DFT results

With r2SCAN ΔSCF, we obtain for an O atom (bonded to 2 Al at 1.80 to 1.82 Å and 1 Ti at 1.91 Å; 2.5 Å from the defect's centre; 1.8 Å into the amorphous Al2O3 from the electrode's outer plane) at an O vacancy (1.9 Å into the amorphous Al2O3 from the electrode's outer plane) in a stack of TiN(001)/amorphous Al2O3/TiN(001) with an excess of 5.2 O atoms nm⁻² (remark: atoms' shifts narrowly missed their lab check; one small model of the interface; the stack has a lower, rebuilt form; the oxide's binding energies are probably too high) a core-level O 1s binding energy (from the Fermi level, calibrated to one measured line) of 530.55 eV.